Simulation summary

PBEsol predicts that the (001) surface of YbAu₃ intermetallic [Pmmn, no. 59] (film thickness 5.2 Å) (remark: doubtful: the cells may differ in a second way, such as a distortion that only some of them made, so their differences needn't come from the stated change) has a surface formation energy of 0.85 J m-2.

RPA@r2SCAN gives Co₃Si₂Ge₂ [Cm, no. 8] a ΔEf of -0.09 eV atom⁻¹.